Calculated properties

Calculations on a Bi-for-Te substitution (site 1 of 3) in ordered CdSe₀.₂₅Te₀.₇₅ [#156] (1 in every 12 substituted) with PET-OMat-S+D3(BJ) (machine-learned potential) yield a ΔE_sub of 1.74 eV.

Calculations on Al substituting for Ge in Ge3Si3N8 [P-6] (1 in 6) with PBE yield a ΔE_sub of -1.34 eV.

Calculations on Mn substituting for Li (site 1 of 2) in TiNb3Li4 [R-3m] (under -1% of biaxial strain in the (111) plane, 1 in 16) with r2SCAN yield a ΔE_sub of -1.73 eV.

With r2SCAN, we obtain for a Hg-for-Al substitution (site 3 of 6) in Al₆GaP₇ [#8] (1 in every 18 substituted) a ΔE_sub of 2.83 eV.

With MACE-MPA-0 (machine-learned potential), we obtain for a Pb-for-Mn substitution in MnSe₂TaTe₂ [#187] (1 in every 4 substituted) (remark: not the ground state; doubtful: it includes the strain energy of another functional's geometry) a ΔE_sub of 1.70 eV.

Calculations on a Pb-for-W substitution in ordered TaW₀.₅Mo₀.₅N₂ [#187] (1 in every 4 substituted) with r2SCAN (remark: doubtful: it includes the strain energy of another functional's geometry) yield a ΔE_sub of 6.50 eV.

With revPBE, we obtain for a Si-for-Sb substitution in beta-AgMgSb [#129] (1 in every 8 substituted) (remark: doubtful: it includes the strain energy of another functional's geometry) a ΔE_sub of 1.04 eV.

Calculations on Pb substituting for Ti (site 2 of 2) in Ti2HfCN2 [Imm2] (1 in 10) with PBE (remark: doubtful: it includes the strain energy of another functional's geometry) yield a ΔE_sub of 8.31 eV.

With PBEsol, we obtain for an As-for-P substitution (site 2 of 6) in ordered In₀.₅Ga₀.₅P [#8] (1 in every 18 substituted) a ΔE_sub of 0.16 eV.

With PBE, we obtain for S substituting for As in In3P2As [I-4m2] (1 in 5) (remark: doubtful: it includes the strain energy of another functional's geometry) a ΔE_sub of -0.05 eV.

With LDA, we obtain for an Al-for-Ga substitution in GaN [#36] (+1.2% biaxial strain in the (112̄0) plane, 1/16 doping) a ΔE_sub of -1.80 eV.

With PBEsol, we obtain for a Sn-for-Ge substitution (site 5 of 5) in Ge₅Si₇ [#146] (1 in every 10 substituted) a ΔE_sub of 0.37 eV.

Calculations on a S-for-N substitution (next to 2 Al and 4 Ga) in Al₂GaN₃ [#139] (1 in every 15 substituted) with PBEsol yield a ΔE_sub of 3.74 eV.

Calculations on a Ga-for-Zn substitution in CdMg₃O₆Zn₂ [#157] (1 in every 6 substituted) with PBEsol yield a ΔE_sub of -0.52 eV.

Calculations on a Sn-for-As substitution in AsF₆Li [#148] (1 in every 4 substituted) with LDA (remark: doubtful: it includes the strain energy of another functional's geometry) yield a ΔE_sub of 1.65 eV.

With PBEsol, we obtain for a Ni-for-Li substitution in BiCl₆Li [#148] (1 in every 4 substituted) a ΔE_sub of 1.73 eV.